Simulation summary

- amorphous In-Zn mixed oxide with a molar In-to-Zn ratio of 2:1, Zn atom (bonded to 4 O at 1.88 to 2.08 Å), defect-free, quenched sample 4: r²SCAN (remark: such values missed their lab check; a learned potential made the glass) nuclear quadrupole coupling constant C_Q of ⁶⁷Zn 22.3 MHz, asymmetry parameter η of the electric field gradient tensor 0.29
- amorphous Ga-Zn mixed oxide with a molar Ga-to-Zn ratio of 1:5, Zn atom (bonded to 4 O at 1.93 to 2.12 Å) (the lower in coupling of 2 such), defect-free, quenched sample 5: r²SCAN (remark: such values missed their lab check; a learned potential made the glass) nuclear quadrupole coupling constant C_Q of ⁶⁷Zn -21.5 MHz, asymmetry parameter η of the electric field gradient tensor 0.39
- amorphous Ga-Zn mixed oxide with a molar Ga-to-Zn ratio of 1:1, Zn atom (bonded to 4 O; 3.84 Å from the defect) at an O vacancy with one H 2.2 Å away (charge -1; as H on metal; the missing O was bonded to 1 Ga and 3 Zn; the metals nearest to the vacant site are Zn at 1.5 Å, Zn at 1.9 Å, Zn at 2.1 Å, Ga at 2.3 Å and Ga at 3.4 Å): HSE06 on r2SCAN geometries (remark: such values missed their lab check; a learned potential made the glass; the structure isn't a minimum in HSE06; metals trap two of the electrons) nuclear quadrupole coupling constant C_Q of ⁶⁷Zn 20.6 MHz
- amorphous In-Zn mixed oxide with a molar In-to-Zn ratio of 1:3, Zn atom (bonded to 4 O at 1.95 to 1.97 Å), defect-free, quenched sample 6: r²SCAN (remark: such values missed their lab check; a learned potential made the glass) nuclear quadrupole coupling constant C_Q of ⁶⁷Zn 10.4 MHz, asymmetry parameter η of the electric field gradient tensor 0.83
- amorphous multicomponent oxide with In, Ga and Zn cations in a mole ratio of 1:1:4, Zn atom (bonded to 4 O at 1.97 to 2.01 Å), defect-free, quenched sample 5: r²SCAN (remark: such values missed their lab check; a learned potential made the glass) nuclear quadrupole coupling constant C_Q of ⁶⁷Zn -11.1 MHz, asymmetry parameter η of the electric field gradient tensor 0.78
- amorphous In-Ga-Zn oxide (In:Ga:Zn = 1:3:6), Zn atom (bonded to 4 O; 3.55 Å from the defect) at an O vacancy (charge 0; the missing O was bonded to 2 Ga and 2 Zn; nearest metals Ga at 1.5 Å, Zn at 1.6 Å, Zn at 2.3 Å, Ga at 2.7 Å and Ga at 3.5 Å): r²SCAN (remark: such values missed their lab check; a learned potential made the glass; the sign means little, as η is near 1) nuclear quadrupole coupling constant C_Q of ⁶⁷Zn -15.8 MHz, asymmetry parameter η of the electric field gradient tensor 0.90
- amorphous In-Zn oxide (In:Zn = 1:5), Zn atom (bonded to 4 O at 1.92 to 2.10 Å), defect-free, quenched sample 4: r²SCAN (remark: such values missed their lab check; a learned potential made the glass; the sign means little, as η is near 1) nuclear quadrupole coupling constant C_Q of ⁶⁷Zn 20.7 MHz, asymmetry parameter η of the electric field gradient tensor 0.90
- amorphous Ga-Zn mixed oxide with a molar Ga-to-Zn ratio of 1:2, Zn atom (bonded to 4 O; 2.77 Å from the defect) at interstitial H (charge +1; as a hydroxyl; nearest metals Ga at 2.4 Å, Zn at 2.5 Å, Zn at 2.6 Å, Zn at 2.8 Å and Ga at 2.9 Å): LAK on r2SCAN geometries (remark: such values missed their lab check; a learned potential made the glass; includes a lasting rearrangement of the glass) nuclear quadrupole coupling constant C_Q of ⁶⁷Zn 28.3 MHz
- amorphous multicomponent oxide with In, Ga and Zn cations in a mole ratio of 1:3:2, Zn atom (bonded to 5 O; to 4 O without the defect; 3.65 Å from the defect) at interstitial H (charge -1; as a hydroxyl; nearest metals Ga at 2.3 Å, Zn at 2.4 Å, Zn at 2.7 Å, In at 2.8 Å and Ga at 2.8 Å): r²SCAN (remark: such values missed their lab check; a learned potential made the glass; metals trap two of the electrons, and in HSE06 such forms are almost never as stable as charge +1; includes a lasting rearrangement of the glass) nuclear quadrupole coupling constant C_Q of ⁶⁷Zn -25.7 MHz, asymmetry parameter η of the electric field gradient tensor 0.71
- amorphous In-Zn oxide (In:Zn = 1:2), Zn atom (bonded to 4 O at 1.90 to 2.07 Å), defect-free, quenched sample 5: r²SCAN (remark: such values missed their lab check; a learned potential made the glass) nuclear quadrupole coupling constant C_Q of ⁶⁷Zn 22.4 MHz, asymmetry parameter η of the electric field gradient tensor 0.45
- amorphous multicomponent oxide with In, Ga and Zn cations in a mole ratio of 2:1:3, Zn atom (bonded to 4 O at 1.93 to 2.16 Å) (the higher in coupling of 2 such), defect-free, quenched sample 6: HSE06 on r2SCAN geometries (remark: such values missed their lab check; a learned potential made the glass) nuclear quadrupole coupling constant C_Q of ⁶⁷Zn 22.3 MHz
- amorphous In-Ga-Zn oxide (In:Ga:Zn = 5:1:6), Zn atom (bonded to 4 O at 1.94 to 1.99 Å) (the higher in coupling of 2 such), defect-free, quenched sample 7: r²SCAN (remark: such values missed their lab check; a learned potential made the glass) nuclear quadrupole coupling constant C_Q of ⁶⁷Zn 20.5 MHz, asymmetry parameter η of the electric field gradient tensor 0.43
- amorphous Ga-Zn mixed oxide with a molar Ga-to-Zn ratio of 2:1, Zn atom (bonded to 4 O; 3.37 Å from the defect) at an O vacancy with two H 3.4 and 5.8 Å away (charge +2; as one H on metal and a hydroxyl; the missing O was bonded to 2 Ga and 1 Zn; the metals nearest to the vacant site are Ga at 1.7 Å, Ga at 2.0 Å, Zn at 2.2 Å, Ga at 3.3 Å and Zn at 3.4 Å): HSE06 on r2SCAN geometries (remark: such values missed their lab check; a learned potential made the glass; includes a lasting rearrangement of the glass) nuclear quadrupole coupling constant C_Q of ⁶⁷Zn -25.4 MHz
- amorphous multicomponent oxide with In, Ga and Zn cations in a mole ratio of 4:1:1, Zn atom (bonded to 4 O at 1.88 to 2.04 Å), defect-free, quenched sample 7: HSE06 on r2SCAN geometries (remark: such values missed their lab check; a learned potential made the glass) nuclear quadrupole coupling constant C_Q of ⁶⁷Zn 26.8 MHz